DFT results

Crystal  Space group  Case  experiment  Theory  Remark  Surface energy γ [J/m2]
zinc-blende GaP  F-43m  (110) surface, 3.9 Å film  surface energy = 1.9 J/m² (zinc-blende, (110) face)  LDA  -  0.8
PbGe  P3m1  (11-20) surface, 3.9 Å film  -  PBEsol  -  0.5
MgPbO2  P4/nmm  (100) surface, 8.0 Å thick film  -  LAK  doubtful: it includes the strain energy of another functional's geometry  0.8
In3Al2As5  Imm2  (100) surface, 4.2 Å thick film  -  PBEsol  -  0.5
ZrO2  P42/nmc  (100) surface, 5.4 Å film  ZrO2 (tetragonal, P42/nmc): mean surface energy = 0.9 J/m² (powder, nanostructure, surface enthalpy, nanocrystalline, area from XRD crystallite size, oxide melt solution calorimetry)  PBE  doubtful: it includes the strain energy of another functional's geometry  1.5
phi-AgIn2  -  (101) surface, 8.9 Å thick film  -  PBEsol  doubtful: it includes the strain energy of another functional's geometry  0.6
AlN  F-43m  (110) surface, 7.7 Å film  -  PET-MAD-S 1.6 (machine-learned potential)  -  2.5
AgAl  P-6m2  (11-20) surface, 5.8 Å thick film  -  SevenNet-l3i5 (machine-learned potential)  -  0.9
Hf2CN  R-3m  (11-20) surface, 6.4 Å thick film  -  r2SCAN  -  3.4
NaBiS2  Fdd2  (100) surface, 6.1 Å film  -  revPBE+D3(BJ)  doubtful: it includes the strain energy of another functional's geometry  0.9
La2NiSi3  P-6m2  (11-20) surface, 4.0 Å thick film  -  LDA  -  1.4
C54-titanium disilicide  -  (100) surface, 3.6 Å thick film  -  PET-OMat-S (machine-learned potential)  -  1.9
WGeSi  Cmmm  (100) surface, 9.2 Å film  -  MACE-MPA-0 (machine-learned potential)  -  1.5
lanthanum tantalate  Cmc21  (010) surface, 7.5 Å thick film  -  MACE-MPA-0 (machine-learned potential)  -  0.7
Hf2Ag  I4/mmm  (001) surface, 17.7 Å thick film  -  r2SCAN  doubtful: it includes the strain energy of another functional's geometry  3.1
antifluorite potassium hexachloroplatinate  -  (111) surface, 11.5 Å thick film  -  PBE  -  0.1